bare (100) face of TiN, bis(ethylcyclopentadienyl)ruthenium adsorbed on a full inhibitor layer of N,N-dimethylaniline (bound by PhNMe2 → C8H10N* + ½ H2; 2.2 per nm²), less one molecule per cell,, supercell area of 1.78 nm² by r²SCAN+rVV10 (remark: not checked against measurements; its electronic state is in doubt) => molecular adsorption energy (negative if bound) -1.37 eV
non-polar orthorhombic (Pbcn) HfO2 with Al on 3.12% of the cation sites, Sc on 3.12% of the cation sites and compensating vacancies on 1.56% of the O sites, stress-free, one quasi-random Hf30AlScO63 cell by r²SCAN+rVV10 (remark: not checked against measurements) => shortest edge of the pseudocubic cell 4.900 Å, middle edge of the pseudocubic cell 5.191 Å, longest edge of the pseudocubic cell 5.685 Å
reactant-side complex (gas-phase ligand exchange, PtF6 + Al(CH3)3 → Pt(CH3)F5 + Al(CH3)2F), S = 1 by r²SCAN-D4//ωB97X-D3(BJ) (remark: not checked against measurements; strong spin-orbit coupling is left out) => enthalpy at 298 K relative to the separated reactants -358.3 kJ/mol
sapphire (Al2O3), Sb incorporated on the Al sublattice (Sb_Al), most stable configuration of each charge state by HSE06 (remark: not checked against measurements) => relaxation volume (charge 0) 14.2 Å³, slope of the formation energy with tensile biaxial strain in the (001) plane (charge 0) -484 meV/%, slope of the formation energy with tensile strain under uniaxial stress along [100] (charge 0) -170 meV/%
fourth transition state in the aqueous cleavage of the Si-Si bond of SiF-Si at a corner of a ten-atom cage cut from silicon and capped with H, as on a (111) face (a cluster model of silicon) by F⁻, 3 further explicit waters, etchant at 1 mol/L, associative path; at this point: H transfer by B3LYP-D4/C-PCM => Si-Si distance (bond to the leaving group) 4.224 Å, magnitude of the imaginary frequency 868 cm-1
CH2C(C)CO/Ru(10-15) adsorption system by rev-vdW-DF2 => net Bader charge on the adsorbate -1.38 e, work function change on adsorption (one adsorbate per 1.35 nm²) -0.10 eV, highest harmonic wavenumber of the adsorbate 3031 cm-1
IrAl (space group Pm-3m), free-standing 1.06 nm thick (110) film, 5 atomic layers, with 7.9 O atoms/nm² adsorbed in an ordered layer on the top face, 300 K, current along [001] by PBEsol + non-self-consistent spin-orbit coupling on rescaled r²SCAN geometries (remark: not checked against measurements) => ballistic conductance per width 9.94 G₀/nm, ballistic conductance per cross-sectional area 0.728 ×10¹⁵ S/m², ratio to the bulk's ballistic conductance per area 2.23, ratio to the bulk's conductivity (at the same constant relaxation time) 2.29, ratio to the clean film's ballistic conductance (along the same crystal direction) 0.977
2H-WSe2, Ni interstitial (Ni_i) by HSE06 (remark: a lower state may be missing; less sure for a partly filled d or f shell; this method missed its lab check) => transition level above valence band (+1/0) 0.53 eV, transition level below conduction band (+1/0) 0.99 eV
dangling bond on a germanium atom with two Ge and one O nearest neighbors, in the vicinity of the HfO2/Ge(001) interface, bottom interface Ge(001)/HfO2, no. 2, 0.3 Å on the Ge side by r2SCAN (remark: one site in one model; the same calculation in HSE06 failed its lab check on Si and SiC) => effective correlation energy U (charge 0) 0.28 eV
Cu (111), bare, phenol adsorbed, supercell area of 0.88 nm² by r²SCAN+rVV10 => molecular adsorption energy (negative if bound) -0.96 eV
surface-fluorinated monoclinic HfO2(-111) (F coverage: 18.3 atoms/nm²), ligand transfer F* + HCl → Cl* + HF, which hands Cl to a top Hf atom (originally bonded to 5 F and 3 O), cell area 1.31 nm² by ωB97M-V//r²SCAN+rVV10 (remark: r2SCAN+rVV10 missed its lab check on barriers; a higher saddle may lie on the way; no saddle was found; the ligand ends on another atom; the starting site has a lower form; the surface is metastable, as it has a lower form) => overall barrier (largest rise from any state to a later one, desorption included) 0.77 eV
α-cristobalite SiO2(101) with 4.9 single silanols per nm², etch step (*CH2)(*O)2SiF + HF(g) + NH3(g) → (*CH2)(*O)SiF2 + *OH + NH3(g) (HF breaking the Si-O back bond, with NH3 as the proton's relay; CH2 in place of one of the site's O neighbours), 1.63 nm² cell by rev-vdW-DF2//r²SCAN+rVV10 (remark: r2SCAN+rVV10 missed its lab check on barriers; a better way to the gas may need less; a lower adsorbed state, with the proton already passed, may exist) => overall barrier (largest rise from any state to a later one, desorption included) 1.76 eV
gaseous NbS, name: niobium monosulfide by binary-encounter-Bethe (BEB) theory on Hartree-Fock orbitals with an ωB97M-V threshold (remark: not checked against measurements; Hartree-Fock's electronic state may differ from DFT's) => electron-impact ionization rate coefficient (Maxwellian electrons, kT = 2 eV) 1.2e-15 m³/s, electron-impact ionization rate coefficient (Maxwellian electrons, kT = 3 eV) 6.6e-15 m³/s, electron-impact ionization rate coefficient (Maxwellian electrons, kT = 5 eV) 3e-14 m³/s, electron-impact ionization rate coefficient (Maxwellian electrons, kT = 10 eV) 1.1e-13 m³/s
monoclinic Ga2O3, Te incorporated on the O sublattice (Te_O), O site with 3 Ga ligands, mean bond length 1.91 Å, net spin moment 1 μB when the charge is +1 and 0 μB when it is 0 by HISS (remark: one charge is never the lowest (negative U); the host also self-traps holes; such values missed their lab check) => vertical emission energy if radiative (hole capture at charge 0) 1.59 eV, vertical photoionization energy (hole release from charge +1) 3.75 eV
diamond-cubic Ge Σ3 (55-7)/(-1-13)[1-10] ATGB by r2SCAN (remark: a lower structure may exist; may depend on the cell's size) => shortest Ge-Ge distance 2.40 Å
five-coordinate site of α-AlF3(01-12), reaction AlCl* + 2 F* → Al vacancy + AlF2Cl(g) at a top Al atom (originally bonded to 5 F), cell area 1.92 nm² by rev-vdW-DF2//r²SCAN+rVV10 (remark: not checked against measurements; a state may be metastable) => desorption energy of the etch product 4.03 eV
hexagonal GaN (space group P6_3mc), wurtzite, equibiaxial tensile strain in the (10-10) plane, out-of-plane stress relaxed by r2SCAN (remark: past the first instability in r2SCAN) => strain energy (at 14% biaxial strain) 427.9 meV/atom, strain energy (at 16% biaxial strain) 529.7 meV/atom, strain energy (at 18% biaxial strain) 632.1 meV/atom, strain energy (at 20% biaxial strain) 731.5 meV/atom
gas-phase ligand exchange SiH3N(CH3)2 + AlI3 → SiH3I + Al(N(CH3)2)I2 by collision-limit rate theory on PW6B95-D3(BJ)//ωB97X-D3(BJ) (remark: not checked against measurements; no saddle was found, and the real rate may be far lower; the pair may be trapped as a complex) => log10 of an upper bound on the rate constant in cm³ molecule⁻¹ s⁻¹ (100 °C, high-pressure limit) -12.1, log10 of an upper bound on the rate constant in cm³ molecule⁻¹ s⁻¹ (200 °C, high-pressure limit) -11.6, log10 of an upper bound on the rate constant in cm³ molecule⁻¹ s⁻¹ (300 °C, high-pressure limit) -11.3, log10 of an upper bound on the rate constant in cm³ molecule⁻¹ s⁻¹ (400 °C, high-pressure limit) -11.1
monoclinic HfO2(010) between TiN(001) electrodes with 3.7 more O per nm², Al on Ti's site (in the electrode's outer plane; nearest its centre are Al at 0.0 Å, O at 1.8 Å and N at 2.0 Å) in a stack by PBEsol on r²SCAN geometries (remark: atoms' shifts narrowly missed their lab check; one small model of the interface) => initial-state O 1s binding-energy shift caused by the defect (one atom 1.8 Å from the defect's centre) -0.19 eV, initial-state N 1s binding-energy shift caused by the defect (mean over 2 atoms 2.0 Å from the defect's centre) -0.28 eV, initial-state N 1s binding-energy shift caused by the defect (one atom 2.1 Å from the defect's centre) -0.24 eV, initial-state N 1s binding-energy shift caused by the defect (one atom 2.2 Å from the defect's centre) -0.22 eV, initial-state N 1s binding-energy shift caused by the defect (one atom 2.3 Å from the defect's centre) -0.28 eV, initial-state Ti 2p binding-energy shift caused by the defect (mean over 2 atoms 2.9 Å from the defect's centre) 0.03 eV
aqueous reaction of H2O2 with GeH(GeH3)F-GeH3 (a model cluster for germanium) that oxidizes the Ge–Ge bond, etchant conc. 1 M, 3 added explicit waters, alternate to the lowest path located, single-step oxidation mechanism by LC-ωPBE-D3(BJ)/SMD//B3LYP-D4 (remark: this method missed its lab check; ωB97M-V's barriers for Ge and SiGe are far above those from measured etch rates) => Gibbs energy barrier at 25 °C (largest rise from the reactants or any minimum reached first) 158.1 kJ/mol
InGaZnO4 with an amorphous structure, O atom (bonded to 2 In and 2 Zn; 3.35 Å from the defect) at interstitial H (charge -1; as a hydroxyl; nearest metals Ga at 2.4 Å, Ga at 2.4 Å, Zn at 2.6 Å, Zn at 3.1 Å and Zn at 3.1 Å) by r2SCAN (remark: such values missed their lab check; a learned potential made the glass; metals trap two of the electrons, and in HSE06 such forms are almost never as stable as charge +1; includes a lasting rearrangement of the glass) => quadrupole coupling C_Q of ¹⁷O -3.68 MHz, field-gradient asymmetry η 0.82
the gas-phase dissociative ionization e⁻ + InH(OMe) → InH⁺ + OCH3 + 2 e⁻ by PBE0-D3(BJ)//ωB97X-D3(BJ) (remark: not checked against measurements) => thermochemical threshold energy at 0 K 9.65 eV
SiClF3* on Si-terminated C54-TiSi2(111) by rev-vdW-DF2 (remark: this method missed its lab check) => adsorption energy (negative if bound) -0.25 eV, formation energy (against HF(g), SiH4(g), HCl(g) and H2(g)) -4.89 eV
elementary step RhI(ads) → Rh(ads) + I(ads) on the Si-terminated (011) surface of MnP-type RhSi (axes b < a < c) by rev-vdW-DF2 => Rh-I distance in the transition state (breaking bond) 3.85 Å, magnitude of the transition state's imaginary frequency (rigid slab) 23 cm-1, net Bader charge on the adsorbate in the transition state -0.99 e, zero-point correction to the forward barrier -0.01 eV
reaction Mo(CH2CHCH2)4(g) + (CH3)3CNH2(g) → Mo(s) + 14/3 CH3CHCH2(g) + CH3CN(g) by r²SCAN+rVV10//rev-vdW-DF2 (remark: this method missed its lab check, putting depositions too far uphill) => electronic reaction energy 0.84 eV, reaction free energy with each gas at 1 bar (200 °C) -2.98 eV, reaction free energy with each gas at 1 bar (300 °C) -3.71 eV, reaction free energy with each gas at 1 bar (400 °C) -4.43 eV
C15 TaV2 (space group Fd-3m), r2SCAN structure by LAK => ballistic conductance per area (across the (001) plane) 0.673 ×10¹⁵ S/m², ballistic conductance per area (across the (110) plane) 0.688 ×10¹⁵ S/m², ballistic conductance per area (across the (111) plane) 0.675 ×10¹⁵ S/m²
an isolated pair of neutral Cd and Re atoms, lowest electronic state found, spin-unrestricted by scalar-relativistic ωB97M-V (remark: unlike r2SCAN's) => net number of unpaired spins (0.7 Å apart) 1
scission of SiCl2I2* into SiCl2I* and I* on the (100) face of the δ phase of Ni2Si terminated by Ni (axes b < a < c) by RPBE//rev-vdW-DF2 (remark: not checked against measurements; a bond is so stretched that an adsorbate may be little more than its pieces) => reaction energy (each species adsorbed separately) -1.59 eV
HCl adsorbed on Al-terminated γ-TiAl(110) by optB88-vdW//rev-vdW-DF2 (remark: the same calculation in rev-vdW-DF2 missed its lab check on binding energies) => harmonic free energy of adsorption at 10 Pa (200 °C) 0.67 eV, harmonic free energy of adsorption at 10 Pa (300 °C) 0.87 eV, harmonic free energy of adsorption at 10 Pa (400 °C) 1.05 eV
orthorhombic Y2Ni2Ga (space group Immm), r2SCAN-relaxed structure, a < b < c by r²SCAN + Boltzmann transport with a constant mean free path (remark: not checked against measurements) => transverse orbital magnetoresistance Δρ/ρ (averaged over three axes, with field times mean free path at 100 T nm) 1.6 %, transverse orbital magnetoresistance Δρ/ρ (averaged over three axes, with field times mean free path at 1000 T nm) 35 %, longitudinal orbital magnetoresistance Δρ/ρ (averaged over three axes, with field times mean free path at 100 T nm) 0.94 %, longitudinal orbital magnetoresistance Δρ/ρ (averaged over three axes, with field times mean free path at 1000 T nm) 19 %
gaseous SeF⁺, triplet, cation of: selenium monofluoride by r²SCAN-D4//ωB97X-D3(BJ) (remark: the singlet is spin-contaminated, so the true gap is probably about twice this) => electronic energy of the singlet relative to the triplet 0.38 eV
the reaction Si2Cl6* → SiCl2SiCl3* + Cl* on Si-terminated PtSi(011) (axes b < a < c) by harmonic transition-state theory on RPBE//rev-vdW-DF2 (remark: the reactant is unbound in this method, so this means little) => log10 of the forward rate constant in s⁻¹ (200 °C) 3.4, log10 of the forward rate constant in s⁻¹ (300 °C) 4.9, log10 of the forward rate constant in s⁻¹ (400 °C) 6.0